First-principles data

r²SCAN+rVV10 gives C10H14CuN4O12 in P-1 a hole mass (at 4° from a) of 17 m_e.
r²SCAN+U predicts that nickel carbonate in Pnma has a hole mass (along b) of 3.4 m_e, a hole mass (along c) of 3.7 m_e and a hole mass (along a) of 4.0 m_e.